Computed values

DFT (PBEsol) run on Sb2O2S (space group Pnnm) finished: bulk elastic modulus = 57 GPa
MACE-MPA-0 (machine-learned potential) run on tetragonal Mg-Hf-Pd compound MgHfPd₂ (space group P4/mmm) finished: bulk elastic modulus = 78 GPa
PET-OMat-S (machine-learned potential) run on La3AlS (space group Pm-3m) finished: bulk elastic modulus = 50 GPa
PET-MAD-S 1.6 (machine-learned potential) run on tetragonal tantalum ruthenium antimonide (TaRu₂Sb) (space group P4/mmm) finished: bulk elastic modulus = 205 GPa
DFT (PBEsol) run on orthorhombic Au-Ag-Zn compound Au₂AgZn (space group Cmmm) finished: bulk elastic modulus = 141 GPa
DFT (PBEsol) run on rhombohedral gallium aluminum nitride (Ga₄AlN₅) (space group R3m) finished: bulk elastic modulus = 191 GPa
PET-OMAD-S (machine-learned potential) run on Cu2AgAlS4 (space group I-42m) finished: bulk elastic modulus = 82 GPa
DFT (PBEsol) run on monoclinic francium silver copper selenide (FrAgCu₂Se₂) (space group C2/m) finished: bulk elastic modulus = 17 GPa